First-principles data

| Compound | Space group | Method | Result |
|---|---|---|---|
| Ir6In3SbS4 | P2/m | HSE06 | E_f -0.5 eV per atom |
| orthorhombic Pt3Ge2 | Ibam | r2SCAN | net magnetic moment μ 0.0 μ_B/atom |